Simulation summary

Cu<sub>2</sub>TiS<sub>3</sub> (C2/m); optB88-vdW (remark: doubtful: it includes the strain energy of another functional's geometry); formation enthalpy: -0.93 eV/atom
Na2YSbS4 (P2/m); DFT (LDA); calculated energy band gap: 1.41 eV